compound	symmetry	method	remark	formation energy per atom [eV/atom]	measured
SrTa2O6	Pbam	optB88-vdW	doubtful: it includes the strain energy of another functional's geometry	-3.32	-
MnAuGa	P63/mmc	r2SCAN	-	-0.27	-
CsScS2O8	P-3m1, #164	SevenNet-0 (machine-learned potential)	-	-2.10	CsScS2O8 (trigonal, anhydrous alum type, P321): formation enthalpy -619.4 kcal/mol, or -2.238 eV/atom (298 K, solution calorimetry)
AgAl2O3I	Cm, #8	HSE06	doubtful: it includes the strain energy of another functional's geometry	-1.94	-
B2 TiIr	-	MS-B86bl	doubtful: it includes the strain energy of another functional's geometry	-0.79	-
Ba2BiSbO6	R-3	r2SCAN	-	-2.29	-
Cs6Au4BrCl	I4/mmm	LDA	doubtful: it includes the strain energy of another functional's geometry	-0.78	-
copper gallium sulfide	R-3m, #166	HSE06	-	-0.52	-
Ti2AgAl3	P3m1	HSE06	-	-0.11	-
ordered Mg0.4Hg0.6Te	I-4m2, #119	LDA	doubtful: it includes the strain energy of another functional's geometry	-0.37	-
Hf2SnTiO8	Cmm2, #35	WC	doubtful: it includes the strain energy of another functional's geometry	-3.01	-
NiAs-type SnCu	P63/mmc	r2SCAN	-	0.01	-